- CrNi3Te4 in R3m, #160, FM configuration: DFT (LDA) calculated band gap 0.00 eV
- AlCu2GaS4 in I-4, #82, +3% strain along the [110] axis, no transverse cell relaxation: hybrid DFT (HSE06) mean distance to the nearest neighbour 2.298 Å, shortest distance from S to its first shell of neighbours 2.272 Å, longest distance from S to its first shell of neighbours 2.374 Å
- BrClFr5I3 in P-1, #2, ordered, space group P1, 42% unlike pairs: DFT (PBEsol) (remark: doubtful) hole mass (harmonic mean over directions) 1.649 m_e
- bromosilane in Cmc21, #36: PBEsol+D3(BJ) (remark: without LO-TO splitting) top optical phonon 2199 cm-1
- CdMg3Te6Zn2 in Cm, #8: hybrid DFT (HSE06) calculated band gap 2.44 eV
- Ag3GeS4 in Pmn21, +1% uniaxial strain along [001]: DFT (r2SCAN) density of states within about 0.4 eV of the Fermi level 0.588 states/eV per atom, energy relative to the unstrained cell 0.394 meV/atom, uniaxial stress, positive in tension 0.596 GPa
- Al4Co4TaTi3 in Pmm2, #25, +1% biaxial strain parallel to (001): DFT (r2SCAN) longest distance from Ta to its first shell of neighbours 2.832 Å, strain normal to the (001) plane -1.143 %
- Fr2PdF5 in P4/mmm, +0.5% biaxial strain in the (001) plane: DFT (r2SCAN) volume 23.4 Å³/atom
- HfSn2 in Cmcm, #63: DFT (PBEsol) volume 22.1 Å³/atom
- CLu2 in R-3m, #166: DFT (r2SCAN) calculated band gap 0.00 eV
- CoPtNi2Si4 in Pm, +2% uniaxial strain along [100]: PET-OMat-S (machine-learned potential) volume 12.9 Å³/atom
- Ni5Co2Sn in I4/mmm: SevenNet-0 (machine-learned potential) (remark: without LO-TO splitting) top optical phonon 249 cm-1
- CO2 in P42/mnm, at 0.5 GPa: DD-r2SCANH calculated smallest direct gap 12.35 eV
- SSe5TiZr2 in P3m1, #156: r2SCAN+rVV10 (remark: doubtful: the gap is so narrow that the bands may be inverted) hole mass (harmonic mean over directions) 0.185 m_e
- GeHfO3 in R3m, #160: DFT (PBEsol) hole mass (harmonic mean over directions) 1.360 m_e, shear modulus (Hill average) 48.75 GPa, Young's modulus (Hill average) 130.0 GPa, elastic constant C11 253.1 GPa, elastic constant C12 143.2 GPa
- Ag3Rh5 in Pmm2, #25: OFR2 density of states within about 0.2 eV of the Fermi level 1.424 states/eV per atom
- Mn2NbO8Ta in P2, #3: PBEsol+SOC net moment 0.67 μB/atom
- Sn4SSe2Te in P4mm: hybrid DFT (HSE06) calculated band gap 0.00 eV
- 2H-TaSe2 in P63/mmc, -1% uniaxial strain along [11-20]: HSE06+D3(BJ) calculated band gap 0.00 eV; vs observed: unstrained TaSe2 (2H, P63/mmc): band gap = 0 eV (a metal, no gap)
- Ti3TaTl2C2 in P3m1, at 3 GPa: MS0 density of states within about 0.2 eV of the Fermi level 0.350 states/eV per atom
- BiInZn in Cm, #8: DFT (PBEsol) calculated band gap 0.00 eV
- half-Heusler AsCoTi in F-43m, #216: PET-OMat-S (machine-learned potential) volume 14.7 Å³/atom
- neon in Fm-3m, #225: r2SCAN+D3(BJ) (remark: doubtful) hole mass (harmonic mean over directions) 5.436 m_e
- La2SbSe in Fd-3m: hybrid DFT (HSE06) density of states within about 0.4 eV of the Fermi level 0.319 states/eV per atom